Computed values

Within HSE06+SOC, holes in 6R-CaSi$_{2}$ is found to have a thermopower S with 1e+18 carriers/cm³ at 300 K of -11 μV/K, a thermopower S with 1e+19 carriers/cm³ at 300 K of -11 μV/K, a thermopower S with 1e+20 carriers/cm³ at 300 K of -11 μV/K and a thermopower S with 1e+21 carriers/cm³ at 300 K of -12 μV/K.

Holes in CrZnO$_{4}$ (Cmcm) was studied in r²SCAN+SOC, where its thermopower S with 1e+18 carriers/cm³ at 300 K equals 546 μV/K, its thermopower S with 1e+19 carriers/cm³ at 300 K equals 350 μV/K, its thermopower S with 1e+20 carriers/cm³ at 300 K equals 170 μV/K and its thermopower S with 1e+21 carriers/cm³ at 300 K equals 83 μV/K.

Within r²SCAN+SOC, electrons in WO3 (Pm-3m) (remark: The undoped crystal's own electrons and holes change the coefficient by 10 μV/K or more up to 10¹⁹ per cm³ at 900 K, and the second set's often at heavier doping and lower temperature too. Those values hang on the gap, and on giving electrons and holes the same relaxation time. r2SCAN usually makes a gap too narrow. HSE06 gives these bands a gap of 1.51 eV) is found to have a thermopower S with 1e+18 carriers/cm³ at 300 K of -414 μV/K, a thermopower S with 1e+19 carriers/cm³ at 300 K of -227 μV/K, a thermopower S with 1e+20 carriers/cm³ at 300 K of -112 μV/K and a thermopower S with 1e+21 carriers/cm³ at 300 K of -43 μV/K.

Holes in Ba2SeO5 (I4mm) was studied in r²SCAN+SOC (remark: The holes are so heavy that they may hop rather than move in bands, which the calculation assumes), where its thermopower S with 1e+18 carriers/cm³ at 300 K equals 721 μV/K, its thermopower S with 1e+19 carriers/cm³ at 300 K equals 523 μV/K, its thermopower S with 1e+20 carriers/cm³ at 300 K equals 328 μV/K and its thermopower S with 1e+21 carriers/cm³ at 300 K equals 153 μV/K.